* (100) intermetallic Rh2CoSn surface (#139), 6.0 Å film: MS1 (remark: doubtful: it includes the strain energy of another functional's geometry) surface formation energy 1.83 J/m2
* ZrPtSSe3 (#6): rVV10 arithmetic mean of the Voigt and Reuss shear moduli 21.51 GPa, polycrystalline Young's modulus (Hill) 54.88 GPa, isotropic Poisson ratio (VRH) 0.276
* intermetallic Nb8V2Mo (#12): r2SCAN meta-GGA minimum distance between any two atoms 2.688 angstrom
* LaBi2O4I (#123): HSE06 hybrid DFT calculated largest energy gap near the Fermi level 1.966 eV, calculated occupied-unoccupied gap 1.966 eV
* Al6C3N2 (#166): HISS calculated largest energy gap near the Fermi level 0.805 eV, calculated occupied-unoccupied gap 0.805 eV
* Ba3InSb2O9 (#164), Cs at the Ba position (Cs_Ba) (site 1 of 2), 11.1% Cs: r2SCAN+D3(BJ) density of states within about 0.4 eV of the Fermi energy 0.040 states/eV per atom
* Hf2Co12P7 (P-6): PBEsol+DMFT max. long-lived d moment (PM state) 0.431 μB, highest instantaneous on-site magnetic moment of the d electrons 1.444 μB
* francium magnesium sulfide Fr2MgS2 (#72), neutral Fr vacancy defect (Vac_Fr), 30-atom cell: DFT (PBEsol) (remark: doubtful: the moment doesn't fit the electron count, so bands are partly filled on this k-mesh) calculated largest energy gap near the Fermi level 2.338 eV, calculated occupied-unoccupied gap 0.000 eV
* magnesium cadmium zinc oxide Mg3CdZn3O7 (#160), neutral Zn vacancy defect (Vac_Zn) (site 3 of 3), 42-atom cell, from the pure elements: r2SCAN meta-GGA E_form 6.10 eV
* intermetallic CoCu3Sn6 (#156): MACE-MPA-0 (machine-learned potential) transverse acoustic velocity vT in polycrystalline form 1.805 km/s, ΘD (elastic) 220.0 K
* (11-20) intermetallic BaIr2PdGa4 surface (#166), 10.6 Å film: HSE06 hybrid DFT calculated bandgap 0.00 eV
* (100) Al5P4Sb surface (#82), 17.7 Å film: DFT (PBEsol) electron affinity (EA) 4.53 eV
* Zn3S2Te (#44), neutral Zn vacancy defect (Vac_Zn) (next to 3 S and 1 Te), 30-atom cell: r2SCAN+D3(BJ) (remark: doubtful) net magnetic moment of the simulation cell (spin only) 0.432 μB, largest local spin magnetic moment μ_spin 0.079 μB
* (100) Hf5C4N surface (#12), 9.4 Å film: BEEF-vdW work function φ 4.29 eV
* silver chromium titanium sulfide AgCrTiS4 (#10), neutral Ti vacancy defect (Vac_Ti), 28-atom cell, from the pure elements: r2SCAN+rVV10 E_form 6.42 eV
* InAl3P2Sb2 (#156): r2SCAN meta-GGA calculated minimum direct band gap 0.716 eV